DFT results

crystal  space group  system  experimental value  theory  result
Al8P2As3Sb3  Cm  -  -  HISS  calculated largest spacing between adjacent energy levels near the Fermi level 1.666 eV; calculated HOMO-LUMO gap 1.666 eV
rock-salt tantalum carbide  -  Ga substituting for Ta, on 1 of 27 sublattice sites  -  MACE-MPA-0 (machine-learned potential)  substitution energy E_sub 3.81 eV
CoPt intermetallic  P4/nmm  -  CoPt (CuAuI type, P4/mmm): ordered moment = 1.6 μB (for Co, ordered)  PBEsol  near-Fermi-level density of states (DOS, window half-width ≈ 0.2 eV) 0.997 states/eV per atom; Fermi velocity averaged over the Fermi surface 3.767 10⁵ m/s; spin polarization near EF -50.12 %; highest spin magnetic moment among all atomic sites 1.855 μ_B
Bi2Sb4Se3Te6  Cm  sheet, 1 layer  -  PET-MAD-S 1.6+D3(BJ) (machine-learned potential)  cleavage energy Ecl 0.35 J/m²
hafnium titanium nitride (Hf6TiN7)  R-3m  Se substituting for N (site 1 of 4), 14.3% Se doping  -  r2SCAN  cell parameter a 3.224 Å; lattice constant c 57.60 Å; average nearest-neighbor distance at the 6-coordinate dopant site 2.706 Å; per-atom volume change ΔV/V0 9.109 %
indium gallium sulfide (InGaS2)  P21/m  (100) slab, 12.7 Å thick film  -  PBEsol  calculated min. direct gap 1.317 eV
AgCrO3F  C2/m  nanosheet, 2 monolayers  -  HSEsol  me* 3.29 m₀
calcium yttrium telluride (CaY2Te3)  Immm  (010) slab, 12.2 Å thick film  -  mBEEF  vacuum work function 2.90 eV